Calculated properties

According to r2SCAN+rVV10, one F atom on free-standing monolayer h-BN with a 21.8° tilt boundary of pentagons and heptagons, with N-N bonds (the relaxed defect's two sides differ, and one is called the upper, at the transition state for passing through) (remark: bonds of the sheet break open; the gap may be that of the cell's other boundary) has a calculated E_LUMO − E_HOMO at Γ (96 sheet atoms per periodic cell) of 2.56 eV. At the HSE06-D3(BJ) on r2SCAN+rVV10 geometries level, one O atom on free-standing monolayer 1H-MoS2 with one S vacancy in the upper face (where it lands from above) shows a calculated E_LUMO − E_HOMO at Γ (80 sheet atoms per periodic cell) of 2.12 eV. At the HSE06-D3(BJ) on r2SCAN+rVV10 geometries level, a single He atom interacting with a perfect free-standing monolayer of 1H-MoTe2 (in its physisorption well) shows a calculated E_LUMO − E_HOMO at Γ (63 sheet atoms per periodic cell) of 1.52 eV. At the HSE06-D3(BJ) on r2SCAN+rVV10 geometries level, a free-standing 1H-WSe2 monolayer with one top-face Se monovacancy and a single Ar atom on the sheet (in its well within the opening) (remark: new bonds form within the sheet; an electronic state is unsure) shows a calculated E_LUMO − E_HOMO at Γ (80 sheet atoms per periodic cell) of 1.06 eV.